DFT results

compound	case	theory	interatomic distance of the closest molecule–surface ruthenium–ruthenium pair [Å]	nearest-neighbor distance from the molecule's C to surface Ru [Å]	z-position of the precursor Ru relative to the top heavy atom of the undisturbed layer [Å]	net QTAIM (Bader) charge of the adsorbed species [e]
Ru(0001) (clean surface)	bis(acetylacetonato)dicarbonylruthenium adsorbed on a full inhibitor layer of bis(dimethylamino)dimethylsilane (bound by SiMe2(NMe2)2 → SiC6H17N2* + ½ H2; 1.9 per nm²), less one molecule per cell,, 1.57 nm² cell	r2SCAN+rVV10	2.62	1.96	-2.5	-1.45